Simulation summary

LDA predicts that RhAgW₂ (No. 25) has an E_form of 0.24 eV atom⁻¹.
PET-OMAD-S (machine-learned potential) gives AlCdSbSe (No. 160) an E_form of -0.38 eV atom⁻¹.
PET-OMat-S (machine-learned potential) predicts that ordered SrPdAuSi₁.₅Ge₀.₅ (No. 5) has a Voigt–Reuss–Hill shear modulus of 36.65 GPa, a Young's modulus E in the Hill approximation of 95.75 GPa, a highest Γ-point phonon frequency of the simulation cell of 324.5 cm⁻¹, an enthalpy of mixing ΔH_mix from the I4̄m2 end members SrPdAuSi₂ and SrPdAuGe₂ of -0.926 meV/atom, a Poisson's ratio (Voigt–Reuss–Hill average) of 0.306 and a polycrystalline P-wave velocity of 4.090 km/s.
HSE12s+SOC gives SnVMg (No. 129) (at 4 GPa) an atomic volume of 18.6 Å3/atom.